DFT results

[PBEsol] Co4FeZr (F-43m, #216), under biaxial strain of -2.4% in the (001) plane: density = 8.884 g/cc, nearest-neighbor distance averaged over all atoms = 2.408 Å, shortest center-to-vertex distance in the Co coordination polyhedron = 2.263 Å, longest Co bond length in the first coordination shell = 2.354 Å, (001) out-of-plane strain = 2.620 %
[SevenNet-l3i5 (machine-learned potential)] CrPd12 (Im-3, #204) (remark: not the ground state): volume per atom = 16 Å3/atom
[DD-r2SCANH] CH3GeNO (Pnma, #62), 4 GPa: theoretical band gap = 8.2 eV
[rigid-ion Morse (force field)] BaGe2O6Zn (R-3, #148): frequency of the lowest Γ-point optical mode (negative values denote imaginary frequencies) = 58.89 cm^-1
[HSE06] BiO2PSr5 (Cm, #8): theoretical E_g (direct) = 1.740 eV, median optical transition energy = 4.232 eV
[PBEsol] Ca2CoPdZn (Imm2), on the lattice of Ca2IrPdZn: total magnetic moment per atom = 0.1 μB/atom
[r2SCAN] GaHf2N (R-3m, #166): enthalpy of formation = -1.2 eV per atom
[rVV10] C18H12N2S2 (C2, #5): enthalpy of formation = 0.0 eV per atom
[evGW0@r2SCAN] CO2 (P6222, #180): theoretical E_g (direct) = 10.25 eV
[HSE06] CdP2Si chalcopyrite, +1.5% biaxial (001) strain at constant perpendicular cell length: nearest-neighbor distance averaged over all atoms = 2.356 Å, shortest center-to-vertex distance in the Cd coordination polyhedron = 2.601 Å, longest Cd bond length in the first coordination shell = 2.601 Å
[HSE06] CuInSb (I4mm, #107), at the lattice parameters of AgInSb: theoretical band gap = 0.0 eV
[HSE06] P2Pd8Sb (C2/m, #12), under biaxial strain of +0.75% in the (100) plane: theoretical band gap = 0.0 eV